| crystal | case | functional | remark | NQCC C_Q for Ga-71 [MHz] | η (EFG) |
|---|---|---|---|---|---|
| InGaZnO4 with an amorphous structure | Ga atom (bonded to 4 O; 2.66 Å from the defect) at interstitial H (charge -1; as a hydroxyl; nearest metals Zn at 2.4 Å, Ga at 2.7 Å, In at 2.8 Å, In at 2.9 Å and Zn at 3.3 Å) | r2SCAN | such values missed their lab check; a learned potential made the glass; metals trap two of the electrons, and in HSE06 such forms are almost never as stable as charge +1; includes a lasting rearrangement of the glass | 22.1 | 0.76 |